DFT results

Tc(10-11) [P63/mmc] on a Rh2O3(100) [Pbcn] substrate; r2SCAN+rVV10 with HSE06 band edges (remark: this method failed a lab check: a barrier's change between two metals on one substrate); φBn 0.88 eV; φBp 1.68 eV
P63/mmc La(0001) on Fm-3m ZrO2(111); r2SCAN+rVV10 with HSE06 band edges (remark: this method failed a lab check: a barrier's change between two metals on one substrate); φBn 0.61 eV; φBp 4.39 eV
P42/mnm RuO2(100) on Pnma GdGaO3(001); r2SCAN+rVV10 with HSE06 band edges (remark: this method failed a lab check: a barrier's change between two metals on one substrate; 4f levels left out); φBn 3.15 eV; φBp 2.67 eV
In(101)–YPO4(100) interface; r2SCAN+rVV10 with HSE06 band edges; φBn 3.04 eV
Zn(0001) on Sc2Si2O7(110) (thortveitite structure); r2SCAN+rVV10 with HSE06 band edges; φBn 1.74 eV
V3Pt/InGaP2(001) Schottky junction; r2SCAN with HSE06 band edges (remark: this method failed its lab check); φBn 0.73 eV; φBp 1.00 eV
Nb3Ge/AlSb(110) Schottky junction; r2SCAN with HSE06 band edges (remark: this method failed its lab check); φBn 0.84 eV; φBp 0.73 eV
Nb2GaC(10-10) [P63/mmc] on a ScPdSb(110) [F-43m] substrate; r2SCAN+rVV10 with HSE06 band edges (remark: this method failed a lab check: a barrier's change between two metals on one substrate); φBn 0.54 eV; φBp -0.14 eV